DFT results

With r2SCAN, we obtain for a recoiling Si atom in Si2N2O (sinoite structure, axes c < b < a, bonded to 3 N and 1 O, 200-atom cell at 0 K, kicked along [-1 -0.34 0.94], 36° from pointing at a bonded neighbour, on a line that passes 0.9 Å from the N atom 3.8 Å ahead, one trajectory after a recoil of 32.6 eV) (remark: not checked against measurements) a max. PE over trajectory frames (perfect lattice taken as zero) of 25.88 eV.
Calculations on the S recoil in MoS<sub>2</sub> (2H polytype, bonded to 3 Mo, 150-atom cell at 0 K, at r2SCAN+rVV10's lattice, kicked about 3° off the line of one of its bonds, towards that neighbour, 3° from pointing at a bonded neighbour, 47° from the c axis, on a line that passes 0.1 Å from the Mo atom 2.4 Å ahead, one trajectory after a recoil of 24.8 eV) with r²SCAN molecular dynamics yield a potential energy relative to the perfect crystal at 444.8 fs of 14.27 eV and a potential energy relative to the perfect crystal at 661.67 fs of 12.33 eV.